Computed values

monoclinic Bi6Ca2In (C2/m) / r2SCAN+rVV10 / elastic stiffness constant C44 31.6 GPa / elastic stiffness constant C55 14.2 GPa / elastic stiffness constant C66 13.9 GPa / elastic stiffness constant C15 13.5 GPa / elastic stiffness constant C25 -6.0 GPa / elastic stiffness constant C35 4.8 GPa
TlMgNpBr6 (P-31c) / r2SCAN+U / mean atoms-in-molecules (AIM) charge on Tl 0.75 e / mean atoms-in-molecules (AIM) charge on Mg 1.72 e / mean atoms-in-molecules (AIM) charge on Np 2.01 e / mean atoms-in-molecules (AIM) charge on Br -0.75 e
orthorhombic AgScSnZn (Pmmm) / r2SCAN meta-GGA / shear modulus G 40.4 GPa / Young's modulus 104 GPa / Poisson's ratio (μ) 0.29 / density 7.29 g cm⁻³ / K 82.2 GPa / universal elastic anisotropy index 0.29
tetragonal CaRhSc (P4/nmm) / r2SCAN meta-GGA (remark: metallic, and in good metals electrons carry most of the heat) / K/G 2.48 / longitudinal speed of sound 4.45 km s⁻¹ / transverse sound velocity 2.28 km s⁻¹ / Debye sound velocity vD 2.55 km s⁻¹ / T_Debye 265 K / minimal lattice thermal conductivity (k_min) 0.61 W/m·K
orthorhombic Lu2PoS2 (Immm) / r2SCAN+rVV10 / electron effective mass along c 0.39 mₑ / me* along a 0.76 mₑ / electron effective mass along b 0.77 mₑ
tetragonal CeO12Ta4 (I4/mmm) / r2SCAN meta-GGA / mean atoms-in-molecules (AIM) charge on Ce 2.38 e / mean atoms-in-molecules (AIM) charge on Ta 3.08 e / mean atoms-in-molecules (AIM) charge on O -1.22 e
CaMg2TeO6 (R3) / r2SCAN meta-GGA / dE_g/dP 41.2 meV/GPa / computed band gap volume deformation potential -5.53 eV / computed hydrostatic deformation potential of the lowest direct gap (dE/d ln V) -5.80 eV / K 134 GPa
monoclinic AuSb3Se3 (P21/m) / r2SCAN+rVV10 / average atomic basin volume of gold from Bader analysis 24.1 Å³ / average atomic basin volume of antimony from Bader analysis 22.2 Å³ / average atomic basin volume of selenium from Bader analysis 30.7 Å³
monoclinic AgBr6InRb2 (P21/c) / r2SCAN+rVV10 / electron DOS mass mde 0.37 mₑ / effective density of states in the conduction band at 300 K 5.7e+18 per cm³ / energy separation to the next conduction band 1.63 eV / hole eff. mass 0.99 mₑ / hole density-of-states effective mass 3.3 mₑ / valence-band effective DOS at 300 K 1.5e+20 per cm³
tetragonal Ga4NiRh5 (P4/mmm) / r2SCAN meta-GGA / ħω_p 3.89 eV / rms Fermi velocity ⟨v_F²⟩^(1/2) 4.63 ×10⁵ m/s / ρ·λ 19.6 ×10⁻¹⁶ Ω m² / minimum plasma energy ħω_p 3.41 eV / maximum plasma energy ħω_p 4.10 eV / best-axis ρλ 16.6 ×10⁻¹⁶ Ω m²
rhombohedral C9H6N12S4Zn4 (R3m) / r2SCAN+rVV10 / Zn 3d orbital occupancy per atom 9.9 / normalized first moment of the occupied Zn 3d projected density of states about the VBM -5.64 eV / C 2p orbital occupancy per atom 2.4 / normalized first moment of the occupied C 2p projected density of states about the VBM -5.33 eV / N 2p orbital occupancy per atom 3.7 / normalized first moment of the occupied N 2p projected density of states about the VBM -4.93 eV
triclinic Ag2CrF8 (P-1) / r2SCAN meta-GGA / incompressibility 65 GPa